We ran r2SCAN+rVV10 on the reaction O-H* + BCl3 → O-BCl2* + HCl on methylated amorphous SiO2 (a model of SiOCH), with 2.8 Si-CH3 and 1.4 OH per nm² (1.45 nm² cell) (remark: this method missed its lab check on barriers; one patch of a glass that a learned potential made; the slab may have a lower form) and found that its activation energy E_a referenced to the adsorbed state is 0.60 eV and its apparent activation energy relative to the separated reactants is 0.14 eV.
We ran r2SCAN meta-GGA on the (110) surface of CaF2 [Fm-3m] (fluorite-type structure, 15.4 Å slab, relaxed in the 1×1 cell, cut between atomic planes 1.92 Å apart, with Ca and F outermost on both sides) (remark: may be a surface state) and found that its energy to raise an electron from the highest filled state to the vacuum level is 7.07 eV.
When the reaction [S]* + MoCp2H2 → H* + [S]MoH(C5H5)2* (MoCp2H2 = bis(cyclopentadienyl)dihydridomolybdenum) at a full inhibitor layer of butanethiol (bound by BuSH → C4H9* + S* + ½ H2; 2.7 per nm²) on clean tungsten (110) surface (1.48 nm² cell) is calculated with optB88-vdW//r2SCAN+rVV10 (remark: not checked against measurements; a spectator ligand has slipped on or left its metal), the apparent activation energy relative to the separated reactants is 1.84 eV and the activation energy E_a referenced to the adsorbed state is 2.71 eV.
We ran HISS on complex of one oxygen vacancy and 2 hydrogen atoms near the a-SiO2/a-InGaZnO4 interface (0.3 Å into the amorphous SiO2 from interface 1) (remark: one site in one model; a nearby site is lower; a lower state of another sort isn't counted; the passivant doesn't stay bonded at the defect; its depth differs with its charge; not checked against measurements) and found that its E_reaction (passivation, H2 reservoir) at E_F = E_midgap of amorphous InGaZnO4, negative for exothermic is -2.52 eV.
When an unsupported 3-cation-layer (111) slab cleaved from ferroelectric o-HfO2 (Pca21) (polar axis c, with 4 H2O taken up on each face and 1 × (H⁺ taken off on the positive face and H⁺ added on the negative face) per 45 Å² cell) is calculated with r2SCAN+rVV10 (remark: not checked against measurements; the lowest empty level may be a vacuum state; some molecules are loosely bound and turn easily; sensitive to the arrangement of H; the k-mesh can miss a band edge), the P+ surface electron affinity is 1.36 eV, the χ (P⁻ surface) is 0.48 eV and the calculated energy band gap (counting any surface states) is 4.8 eV.
We ran r2SCAN with semicore states on an O atom (bonded to 1 In, 1 Ga and 1 Zn at 1.86 to 2.10 Å) in amorphous InGaZnO4 cooled from the melt at 3 K/ps (defect-free, quenched sample 5) (remark: such values missed their lab check; a learned potential made the glass) and found that its C_Q (e²qQ/h) of ¹⁷O is 2.77 MHz.
When a native nitrogen interstitial in c-BN (charge 0, spin 1/2, about D2 symmetry, nucleus: B with 4 N at 1.55 to 1.56 Å, 6.03 Å from the atom with the most spin, mean of 4 alike) is calculated with HSE06 hybrid DFT (remark: in a test radical the isotropic part was over 25% off the all-electron value), the isotropic hyperfine parameter a for ¹¹B is 1.76 MHz and the axial part b of the boron-11 hyperfine tensor (where A∥ = a + 2b) is 0.09 MHz.
When CaNiGe2 [Cmcm, No. 63] (r2SCAN structure, axes c < a < b) is calculated with HSE06 + Boltzmann transport with a constant mean free path (remark: the same calculation in r2SCAN missed its lab check; a component's sign depends on the scattering that is assumed), the normal Hall coefficient at 295 K (low field along a, negative for n-type conduction) is 3.27 ×10⁻¹⁰ m³/C, the low-field Hall coefficient R_0 for H ∥ b at T = 295 K is 0.137 ×10⁻¹⁰ m³/C, the ordinary Hall coefficient R_0 in the low-field limit (T = 295 K, H ∥ c, negative for electrons) is 1.40 ×10⁻¹⁰ m³/C and the orientation-averaged normal Hall coefficient at 295 K (low field, negative for n-type conduction) is 1.60 ×10⁻¹⁰ m³/C.